HSE06-D3(BJ)//r2SCAN+rVV10 run on amorphous Si3N4 with 4.3 F and 4.3 NH per nm², etch step (*N)2(*NH)SiF + HF(g) → (*N)2SiF2···*NH2 (HF adding across the Si-N back bond (to *NH)), at the Si that starts bonded to F at 1.59, N at 1.69, N at 1.80 and N at 1.84 Å, 1.16 nm² cell (remark: r2SCAN+rVV10 missed its lab check on barriers; its edge-sharing tetrahedra may be unusually reactive; one patch of a glass that a learned potential made; one site of one small amorphous model; other bonds change too; the surface is metastable, as it has a lower form) finished: reverse barrier = 4.03 eV
r2SCAN+rVV10 run on otherwise H-terminated Si(001)-(2×1), reaction SnH3* + H* → SnH2* + H2(g) (elimination from an adsorbed fragment; the group's H leaves with the other site's H) at the two atoms of one dimer (Si-SnH3 and Si-H), cell area 2.36 nm² (remark: not checked against measurements; a state may be no true minimum; the path's product lies well above the lowest) finished: reverse barrier height measured from the adsorbed product state = 0.09 eV